First-principles data

compound, space group, system, method, remark, result, experiment
Ti3AlC, Pm-3m, +1.5% uniaxial strain along [110], r2SCAN-L, -, "density of states within about 0.2 eV of the Fermi level 0.617 states/eV per atom; energy relative to the unstrained cell 2.218 meV/atom; uniaxial stress, positive in tension 3.475 GPa", -
AgHf, P2_1/m, -, DFT-r2SCAN, -, "density of states within about 0.2 eV of the Fermi level 1.000 states/eV per atom; mean Fermi velocity 2.576 10⁵ m/s; Drude plasma energy (mean over directions) 3.604 eV; resistivity times mean free path, ρλ (mean over directions) 13.51 10⁻¹⁶ Ω m²", -
VNb, Cmmm, -, DFT-HSE06, -, density of states within about 0.2 eV of the Fermi level 1.080 states/eV per atom; mean Fermi velocity 6.151 10⁵ m/s, -
GaAuBi2, R3m, at 1.5 GPa, r2SCAN+D4, -, density of states within about 0.2 eV of the Fermi level 0.482 states/eV per atom; mean Fermi velocity 6.442 10⁵ m/s, -
Sr2GeAl7, P-4m2, -, DFT (LDA), -, density of states within about 0.2 eV of the Fermi level 0.279 states/eV per atom, -
PtVS3Se, P3m1, -, DFT (LDA), -, density of states within about 0.2 eV of the Fermi level 0.412 states/eV per atom; spin polarisation near the Fermi level 11.04 %; largest spin moment on one atom 0.839 μB, -
Pd2La2Si, Immm, -, DFT-PBEsol, "doubtful: the average over energy may be far from the value at the Fermi level itself, and can even change the other way", density of states within about 0.2 eV of the Fermi level 0.480 states/eV per atom, -
Nb2PdS6, C2/m, -, optB86b-vdW, -, density of states within about 0.2 eV of the Fermi level 0.170 states/eV per atom, -
Bi2N, R-3m, -, vdW-DF-cx, -, density of states within about 0.2 eV of the Fermi level 0.525 states/eV per atom, -
SrAg4P2, R-3m, -, DFT-r2SCAN, -, density of states within about 0.2 eV of the Fermi level 0.070 states/eV per atom, -
TmBi2O4Br, P4/mmm, -1.5% biaxial strain in the (001) plane, DFT-PBEsol, -, "density of states within about 0.2 eV of the Fermi level 0.765 states/eV per atom; spin polarisation near the Fermi level -100 %; largest spin moment on one atom 1.797 μB; energy relative to the unstrained cell 5.762 meV/atom; mean in-plane stress, positive in tension -3.630 GPa", -
TaPt8, I4/mmm, +0.8% uniaxial strain along [100], r2SCAN+D3(BJ)-ATM, -, "density of states within about 0.2 eV of the Fermi level 0.819 states/eV per atom; energy relative to the unstrained cell 0.647 meV/atom; uniaxial stress, positive in tension 1.741 GPa", -
ZrHfSi, P6_3/mmc, -, BEEF-vdW, -, density of states within about 0.2 eV of the Fermi level 0.399 states/eV per atom, -
Cu2Sn3Al, Fmm2, -3.6% uniaxial strain along [010], BEEF-vdW, -, "density of states within about 0.2 eV of the Fermi level 0.390 states/eV per atom; energy relative to the unstrained cell 5.668 meV/atom; uniaxial stress, positive in tension -2.400 GPa", -
SnZrSe2Te2, P3m1, on the lattice of ZrTiSe2Te2, r2SCAN+rVV10+SOC, -, density of states within about 0.2 eV of the Fermi level 0.232 states/eV per atom, -
Ga2In2N3As, Pmm2, -, BEEF-vdW, -, density of states within about 0.2 eV of the Fermi level 0.120 states/eV per atom, -
CdCa4As, P4/mmm, -, DFT (LDA), -, density of states within about 0.2 eV of the Fermi level 0.446 states/eV per atom, -
Bi2AuNi, P-3m1, on the lattice of NiAuSn2, OFR2, -, density of states within about 0.2 eV of the Fermi level 0.408 states/eV per atom, -
ZnAgCd, P-6m2, -, LAK, -, density of states within about 0.2 eV of the Fermi level 0.262 states/eV per atom; mean Fermi velocity 11.32 10⁵ m/s, -
InB3P4, P-4m2, -, DFT (LDA), -, density of states within about 0.2 eV of the Fermi level 0.074 states/eV per atom, -
MgLaPtAu, R3m, -, BEEF-vdW, -, density of states within about 0.2 eV of the Fermi level 0.493 states/eV per atom; mean Fermi velocity 5.662 10⁵ m/s, -
SnAu, P-6m2, on the lattice of AuAl, HSE12s, -, density of states within about 0.2 eV of the Fermi level 0.368 states/eV per atom, -
TiPdNiSn, F-43m, -, DFT-HSE06, -, density of states within about 0.2 eV of the Fermi level 0.399 states/eV per atom; mean Fermi velocity 4.767 10⁵ m/s, -
Al3Fe2Mn, P4/mmm, at 8 GPa, DFT-PBEsol, -, density of states within about 0.2 eV of the Fermi level 0.937 states/eV per atom; spin polarisation near the Fermi level -65.99 %; largest spin moment on one atom 2.051 μB, -
Al3Zn3Ag2, R32, -, DFT-HSE06, doubtful, density of states within about 0.2 eV of the Fermi level 0.128 states/eV per atom, -
Nb4Se3S, P-6m2, at 10 GPa, v2-sregTM, "doubtful: the average over energy may be far from the value at the Fermi level itself, and can even change the other way", density of states within about 0.2 eV of the Fermi level 0.500 states/eV per atom, -
fluorite-type cobalt disilicide, Fm-3m, "+2% biaxial strain in the (001) plane, other dimensions held", AM05, -, "density of states within about 0.2 eV of the Fermi level 0.359 states/eV per atom; mean Fermi velocity 7.243 10⁵ m/s; Drude plasma energy (mean over directions) 6.301 eV; Drude plasma energy (in the basal plane) 6.356 eV; Drude plasma energy (along c) 6.189 eV; resistivity times mean free path, ρλ (mean over directions) 9.393 10⁻¹⁶ Ω m²", unstrained CoSi2 (Fm-3m): plasma energy 5.8 eV (optical)
SnSi7, P3m1, "+3.6% biaxial strain in the (0001) plane, other dimensions held", DFT-PBEsol, -, "density of states within about 0.2 eV of the Fermi level 0.087 states/eV per atom; energy relative to the unstrained cell 32.63 meV/atom; mean in-plane stress, positive in tension 6.250 GPa", -
Pt2ZrCa, P4/mmm, -, LDA (VWN), doubtful, density of states within about 0.2 eV of the Fermi level 0.574 states/eV per atom; mean Fermi velocity 5.035 10⁵ m/s, -
cubic zirconium mononitride, -, -1.5% biaxial strain in the (111) plane, HSEsol, -, density of states within about 0.2 eV of the Fermi level 0.278 states/eV per atom; mean Fermi velocity 11.70 10⁵ m/s, -
RhAg2Ru3Mo2, Amm2, -, HSE03+SOC, -, density of states within about 0.2 eV of the Fermi level 0.550 states/eV per atom, -
MoV3Ta2, R-3m, -, DFT-PBEsol, -, density of states within about 0.2 eV of the Fermi level 0.594 states/eV per atom; shear modulus (Hill average) 81.57 GPa; Young's modulus (Hill average) 218.3 GPa; elastic constant C11 324.9 GPa; elastic constant C12 169.9 GPa; elastic constant C13 172.3 GPa, -